DFT results

## Ca₂GeBr₆ in No. 162
r2SCAN+rVV10 results
hole mass (in the ab plane): 1.8 m_e
hole mass (along c): 1.0 m_e

## Ba₃Sn₂MoO₉ in No. 12
r2SCAN+U results
hole mass (along b): 3.2 m_e
hole mass (along c): 5.0 m_e
hole mass (along a): 14 m_e

## Mg₂ZnNiO₄ in No. 10
r2SCAN+U results
hole mass (at 15° from [10−1]): 1.7 m_e
hole mass (along b): 2.0 m_e
hole mass (at 15° from [101]): 2.3 m_e

## RbLiZnCl₄ in No. 11
r2SCAN+rVV10 results
hole mass (along b): 0.69 m_e
hole mass (along a): 14 m_e

## KIrZnH₆ in No. 149
DFT-r2SCAN results
hole mass (in the ab plane): 1.1 m_e
hole mass (along c): 3.9 m_e

## 6-MnP₄
DFT-r2SCAN results
hole mass (at 6° from the normal to the ac plane): 0.97 m_e
hole mass (at 16° from a): 1.5 m_e
hole mass (at 11° from c): 6.6 m_e

## BaV₂O₆ in No. 162
DFT-r2SCAN results
hole mass (in the ab plane): 1.1 m_e
hole mass (along c): 1.4 m_e

## Rb4Ca3H10 in I4/mmm
DFT-r2SCAN results
hole mass (in the ab plane): 3.1 m_e
hole mass (along c): 27 m_e